Calculated properties

We ran G0W0@ωB97X-D3(BJ)//ωB97X-D3(BJ) on gaseous tBuNH2 (name: tert-butylamine) and found that its binding energy of occupied level 1 counted down from the HOMO, degenerate levels counted once is 9.5 eV, its binding energy of occupied level 2 counted down from the HOMO, degenerate levels counted once is 11.8 eV, its binding energy of occupied level 3 counted down from the HOMO, degenerate levels counted once is 12.1 eV, its binding energy of occupied level 4 counted down from the HOMO, degenerate levels counted once is 12.9 eV, its binding energy of occupied level 5 counted down from the HOMO, degenerate levels counted once is 13.2 eV and its binding energy of occupied level 6 counted down from the HOMO, degenerate levels counted once is 13.6 eV.
We ran PBEsol ΔSCF on r²SCAN+rVV10 geometries on a surface O atom (bonded to 3 Zn; 2.7 Å below the adsorbate-free surface's top heavy atom) beside intact adsorbed aniline on fluorinated ZnO(10-10) surface of wurtzite, 11.9 F per nm² (surface concentration Γ = 0.75 nm⁻²) (remark: its lab check passed, but had no case like this; the surface is metastable, as it has a lower form; a bond of the surface opens) and found that its BE(O 1s) relative to E_vac of the surface prior to adsorption (single-line experimental calibration) is 536.63 eV and its ΔBE(O 1s) vs. the substrate peak is -0.56 eV.
When the Ge_Al-Si_Al complex in wurtzite AlN (charge 0, atom: Ge with 3 N at 2.00 to 2.02 Å, part of the defect) is calculated with PBEsol ΔSCF on r²SCAN geometries (remark: such values missed their lab check), the Ge 2p core-level binding energy shift relative to substitutional Ge on the Al site in charge state +1 is -2.10 eV.
We ran HISS on an O vacancy with added 2 H near the interface of SiO2 on Si(001) (model 3) (5.6 Å into the a-SiO2 from interface 1) (remark: one site in one model; shallow levels aren't counted; includes a wider rearrangement of the stack) and found that its equilibrium charge state for any Fermi level position in the Si gap is 0.00 e.